Calculations on NbIr5 (space group Cmmm) with r2SCAN yield a resistivity times mean free path along worst axis of 14.8 ×10⁻¹⁶ Ω m².
Calculations on RbSrGaF6 (space group P312) with r2SCAN shifted to the HSE06 gap yield an onset of direct absorption at 1 per μm of 8.46 eV, a calculated onset above band gap of 0.36 eV, an onset of direct absorption at 10 per μm of 9.02 eV, a direct absorption at 589 nm of 0.00 per μm and an efficiency of an ideal solar cell 0.5 μm thick by direct absorption of 0.0 %.
With r2SCAN, we obtain for Sc4SiN2S (space group P-6m2) an interband ε2 (3 eV) of 7.5 and an interband ε2 (5 eV) of 7.2.
Calculations on Ni7GaAs2 (space group I4/mmm) with r2SCAN yield a volume of 12.3 Å³ per atom.
Calculations on Pu2CS (space group R-3m) with r2SCAN yield a sizes of spin moments (with spin-orbit coupling, Pu) of 4.14 μB and a sizes of spin moments (with spin-orbit coupling, C) of 0.34 μB.
With r2SCAN, we obtain for CdSe (space group Fm-3m) an electrons per atom (filled shells, Cd 4d) of 10, a band centre from the Fermi level (filled shells, Cd 4d) of -8.30 eV, an electrons per atom (filled shells, Se 4p) of 5.2 and a band centre from the Fermi level (filled shells, Se 4p) of -2.26 eV.
Calculations on C12H19O4P (space group P2_1) with r2SCAN+rVV10 yield a nearest neighbours (H–O) of 1.01 Å, a nearest neighbours (C–H) of 1.08 Å, a nearest neighbours (C–C) of 1.39 Å, a nearest neighbours (C–O) of 1.42 Å and a nearest neighbours (P–O) of 1.50 Å.
With r2SCAN, we obtain for Cs2RhCl2F4 (space group I4/mmm) a mean Bader basin volume (Cs) of 35.8 Å³, a mean Bader basin volume (Rh) of 11.0 Å³, a mean Bader basin volume (Cl) of 30.7 Å³ and a mean Bader basin volume (F) of 15.9 Å³.
With r2SCAN, we obtain for SrIrAs (space group P2_13) a states at Fermi level with spin-orbit coupling of 0.21 per eV per atom.
With r2SCAN, we obtain for IrPd2Pt9 (space group P4/mmm) an interband ε2 (0.5 eV) of 198, an interband ε2 (0.75 eV) of 86, an interband ε2 (1 eV) of 55, an interband ε2 (1.25 eV) of 40, an interband ε2 (1.5 eV) of 32 and an interband ε2 (2 eV) of 22.
Calculations on Cs6ICl5 (space group C2/m) with r2SCAN yield a r2SCAN gap without the coupling of 4.91 eV.
With r2SCAN, we obtain for Ti2Fe3Sn (space group P63/mmc) an interband ε2 (3 eV) of 16 and an interband ε2 (5 eV) of 5.9.